formula, system, functional, remark, result
silicon (100)-(2×1) with a single bromine on each dimer atom, "etch step (*Si)2SiBr2 + HBr(g) → (*Si)SiBr3 + *SiH (HBr breaking the Si-Si back bond; once the site has reacted with 1 HBr), A = 1.18 nm² per surface cell", transition-state theory on RPBE//r²SCAN+rVV10, r2SCAN+rVV10 missed its lab check on barriers; a lower path may exist; includes the strain of a crowded layer, log10 of the reaction rate per free site (s⁻¹) from the gas at 1 Torr and 25 °C -40.2; log10 of the reaction rate per free site (s⁻¹) from the gas at 1 Torr and 250 °C -22.0; log10 of the reaction rate per free site (s⁻¹) from the gas at 1 Torr and 600 °C -12.2
hydroxylated α-cristobalite SiO2(101) with 4.9 single silanols per nm², "reaction O-H* + Si2H6 → O-SiH3* + SiH4 (first ligand exchange), lateral cell area of 1.63 nm²", transition-state theory on RPBE//r²SCAN+rVV10, r2SCAN+rVV10 missed its lab check on barriers; a lower path may exist, log10 of the reaction rate per free site in s⁻¹ from the gas at 1 Torr and 100 °C -24.7; log10 of the reaction rate per free site in s⁻¹ from the gas at 1 Torr and 200 °C -19.2; log10 of the reaction rate per free site in s⁻¹ from the gas at 1 Torr and 300 °C -15.5; log10 of the reaction rate per free site in s⁻¹ from the gas at 1 Torr and 400 °C -13.0